DFT results

Formula, Space group, System, Theory, Remark, Result
wolframite-type scandium tantalate, P2/c, "neutral Ta antisite on the Sc site, periodic cell with 24 atoms", DFT-r2SCAN, -, calculated largest Eg near the Fermi energy 3.938 eV; calculated electronic gap between occupied and empty levels 0.022 eV
BiSb3STe2Se3, Cm, -, PBE+D3(BJ), -, mass per unit volume 6.409 g/cm3; average nearest-neighbor distance ⟨dNN⟩ 2.714 Å; unit-cell edge length a 14.52 Å; b-axis length 4.049 Å; c-axis lattice parameter 9.714 Å; β angle of the conventional unit cell 94.84 degrees
MgZn3S4(11-20), P3m1, d_slab = 3.8 Å, DFT-PBEsol, -, surface energy σ 0.43 J m⁻²
Al4GeO8, C2/m, "(001) surface, 7.6 Å film", DFT-PBE, -, IP 6.63 eV
wurtzite beryllium oxide, P6_3mc, "neutral Be vacancy defect, periodic cell with 36 atoms", DFT-PBEsol, -, mean outward NN displacement Δr around the defect 0.168 Å; maximum change in position of a host atom 0.174 Å
MgZnO2(001), I4_1/amd, d_slab = 8.5 Å, rigid-ion Morse (force field), -, surface energy σ 1.06 J m⁻²
WSnTe4(110), Imma, d_slab = 5.6 Å, DFT-r2SCAN, -, surface energy σ 0.15 J m⁻²
GaAl5As6, Pmm2, -, DFT-PBEsol, -, calculated largest Eg near the Fermi energy 1.323 eV; calculated electronic gap between occupied and empty levels 1.323 eV
LaThW2B8, Amm2, -, revTPSS, doubtful: it includes the strain energy of another functional's geometry, E_f -0.56 eV atom⁻¹
lutetium pyrosilicate (Lu2Si2O7), C2/m, "(110) face, d_slab = 15.8 Å", DFT-PBEsol, -, IP 6.62 eV
In2AlGaO6, P-6m2, -, HSE06@PBE, -, calculated largest Eg near the Fermi energy 3.480 eV; calculated electronic gap between occupied and empty levels 3.480 eV
SnPbSi4C5Ge, Pm, -, AM05, doubtful: it includes the strain energy of another functional's geometry, E_f 0.40 eV atom⁻¹